Calculated properties

DFT (r2SCAN) predicts that intermetallic TaAl2 (Pnma, No. 62) has a majority-minus-minority spin polarisation of the current of 0.00 %, a lowest intraband plasma frequency over all polarization directions of 3.38 eV, a ħω_p (largest principal component) of 4.33 eV, a bulk resistivity times mean free path, ρ0λ of 16.4 10⁻¹⁶ Ω m², a resistivity × electron MFP, best axis of 13.7 10⁻¹⁶ Ω m² and a resistivity times electron mean free path along the axis where the product is largest of 21.5 10⁻¹⁶ Ω m².
DFT (r2SCAN) gives Mg3Ir2In2 (R-3m) a G of 28 GPa and an elastic modulus of 77 GPa.
DFT (r2SCAN) gives YMg3V4O12 (P1) a crystal density of 4.65 g/cc, an E_compound − E_competing phases of 81 meV per atom and an energy of cohesion of 5.98 eV atom⁻¹.
hybrid DFT (HSE06) predicts that Ba4Sb4Se11 (Pnnm, No. 58) has a calculated energy band gap of 1.70 eV.